Crystal  Symmetry  Method  Remark  Result
Gd2GaGe  Amm2  r²SCAN  -  ⟨ε2^inter⟩ (800–2500 nm) 11
Sc2NiAl8  P4/mmm  r²SCAN  -  electron occupation of the 3d subshell per scandium atom 2.2; occupied Sc 3d band center relative to the Fermi level -2.22 eV; electron occupation of the 3d subshell per nickel atom 8.9; occupied Ni 3d band center relative to the Fermi level -2.96 eV; electron occupation of the 3p subshell per aluminum atom 2.2; occupied Al 3p band center relative to the Fermi level -3.78 eV
strontium palladium copper silicide (SrPdCuSi₂)  I4̄m2, #119  r²SCAN  metallic, and in good metals electrons carry most of the heat  Pugh's ductility index (B/G) 1.89; longitudinal speed of sound 5.37 km/s; vt 2.99 km/s; average elastic wave velocity vm 3.33 km/s; θD 379 K; minimum lattice thermal conductivity κ_min 0.92 W/m·K
scandium iron silicide (Sc₆Fe₂Si)  Immm, #71  r²SCAN  -  μ_0M_s 0.11 T; spin polarization at EF -22 %
strontium calcium tin oxide (SrCaSn₂O₆)  Pmc2₁, #26  r²SCAN  -  b-axis hole mass mh,b 2.4 mₑ; effective mass of holes in the a direction 2.8 mₑ; effective hole mass along the crystallographic c axis 2.9 mₑ
cesium potassium lead fluoride (CsKPbF₆)  P312, #149  r²SCAN  -  in-plane electron effective mass m*ab 1.6 mₑ; electron effective mass along c 1.6 mₑ
Mn₂Ti₃Sn(PO₄)₆  R3, #146  r2SCAN+U  -  E_f -2.64 eV/atom
scandium tin nitride (Sc₃SnN)  Pm3̄m, #221  r²SCAN  -  principal EFG component Vzz at the Sc site -7.93 ×10²¹ V/m²; Sc-site field-gradient asymmetry parameter 0.00; Sc quadrupolar coupling magnitude 42.2 MHz; max. NQR freq. (Sc) 9.04 MHz; principal EFG component Vzz at the Sn site 0.00 ×10²¹ V/m²; principal EFG component Vzz at the N site 0.00 ×10²¹ V/m²